Simulation summary

- monoclinic HfO2, Nb_Hf-Si_Hf pair, charge -2, spin 1/2, about C1 symmetry, nucleus: Si with 3 O at 1.65 to 1.70 Å, part of the defect, 3.71 Å from the atom with the most spin: DD-PBE0 on HSE06 geometries (remark: may be spin-contaminated) ∫(ρ↑ − ρ↓) dV over the atom's Voronoi cell -0.597 electrons
- 3C-SiC (F-43m), point defect Co_Si, 3C polytype, charge -1, spin 2, about D2d symmetry, nucleus: Si with 4 C at 1.85 to 1.90 Å, 3.07 Å from the atom with the most spin, mean of 4 alike: DD-PBE0 on HSE06 geometries ∫(ρ↑ − ρ↓) dV over the atom's Voronoi cell 0.024 electrons
- zinc-blende GaAs (F-43m), Cr on Ga's site, charge 0, spin 3/2, about C3v symmetry, nucleus: Ga with 4 As at 2.44 to 2.46 Å, 3.97 Å from the atom with the most spin, mean of 3 alike: DD-PBE0 on HSE06 geometries ∫(ρ↑ − ρ↓) dV over the atom's Voronoi cell 0.005 electrons
- Si, N_Si-Se_Si pair, charge 0, spin 1/2, about C3v symmetry, nucleus: Si with 3 Si at 2.33 to 2.35 Å and 1 Se at 2.42 Å, with the most spin, mean of 3 alike: PBEsol on HSE06 geometries (remark: the cell is far too small for this state; sensitive to the k-mesh) ∫(ρ↑ − ρ↓) dV over the atom's Voronoi cell 0.050 electrons
- α-Al2O3 (R-3c), Si_Al-Si_Al pair, charge +1, spin 1/2, about C1 symmetry, nucleus: Si with 6 O at 1.70 to 1.89 Å, part of the defect, 3.77 Å from the atom with the most spin: HSE06 (remark: this charge is never the stable one) ∫(ρ↑ − ρ↓) dV over the atom's Voronoi cell 0.006 electrons, integrated s spin density inside the atomic PAW sphere 0.003 electrons, p-orbital spin population in the atom's PAW sphere 0.002 electrons, d-orbital spin population in the atom's PAW sphere 0.001 electrons
- ordered Hf0.5Zr0.5O2 (Pc), Al_Hf-W_Hf pair, polar orthorhombic phase, Hf and Zr in alternate (001) planes, charge -1, spin 1, about C1 symmetry, nucleus: Zr with 7 O at 2.09 to 2.29 Å, 3.38 Å from the atom with the most spin: HSE06 ∫(ρ↑ − ρ↓) dV over the atom's Voronoi cell 0.007 electrons, integrated s spin density inside the atomic PAW sphere 0.003 electrons, d-orbital spin population in the atom's PAW sphere 0.005 electrons